Q: What does r2SCAN+rVV10 give for the reaction WCl5 → WCl4* + Cl* (dissociative adsorption) on bare Au(111) surface (periodic surface cell, 1.16 nm²)?
A: The net charge of the reacting Au atom from Bader analysis of the transition state is 0.09 e, the net charge of the reacting W atom from Bader analysis of the transition state is 1.88 e and the net charge of the reacting Cl atom from Bader analysis of the transition state is -0.45 e.